Computed values

When O incorporated on the P sublattice neighboring a vacancy on the Ga sublattice in gallium(III) phosphide (charge -1, spin 1/2, about C1 symmetry, nucleus: P with 3 Ga at 2.33 to 2.37 Å, with the most spin) is calculated with DD-PBE0 on HSE06 geometries (remark: the isotropic part lacks core polarization), the A_iso(³¹P) is 454 MHz and the b(³¹P) (A∥ = a + 2b) is 121 MHz.
When P on Si's site next to Y on Zr's site in ZrSiO4 (I41/amd) (charge +1, spin 1/2, about Cs symmetry, nucleus: P with 4 O at 1.53 to 1.54 Å, part of the defect, 5.29 Å from the atom with the most spin) is calculated with r²SCAN on HSE06 geometries (remark: the isotropic part lacks core polarization), the A_iso(³¹P) is -0.17 MHz and the b(³¹P) (A∥ = a + 2b) is 0.11 MHz.
When N on P's site next to O on P's site in zinc-blende InP (F-43m) (charge 0, spin 1/2, about Cs symmetry, nucleus: P with 4 In at 2.55 to 2.60 Å, 4.44 Å from the atom with the most spin, mean of 2 alike) is calculated with HSE06 (remark: the isotropic part lacks core polarization), the A_iso(³¹P) is 49.6 MHz and the b(³¹P) (A∥ = a + 2b) is 4.13 MHz.
We ran HSE06 on P incorporated on the N sublattice neighboring P incorporated on the N sublattice in gallium(III) nitride (charge +1, spin 1/2, about Cs symmetry, nucleus: P with 4 Ga at 2.23 to 2.29 Å, part of the defect and with the most spin, mean of 2 alike) (remark: this charge is never the stable one; the isotropic part lacks core polarization) and found that its A_iso(³¹P) is 153 MHz and its b(³¹P) (A∥ = a + 2b) is 120 MHz.